V₂PdAuS₄ (space group P312), +0.5% uniaxial strain parallel to [0001] by r2SCAN -> mean transverse strain ε_trans -0.178 %
ThCr2Si2-type SmCo₂P₂, -1.6% uniaxial strain parallel to [001] by PBEsol -> mean transverse strain ε_trans 0.407 %
Ga3Al3N4P2 (space group P3m1), -4.5% uniaxial strain along [11-20] by r2SCAN -> mean transverse strain ε_trans 1.078 %
Li₅HCl₄ (space group I4/mmm), -1% uniaxial strain parallel to [110] by HSE06 -> mean transverse strain ε_trans 0.378 %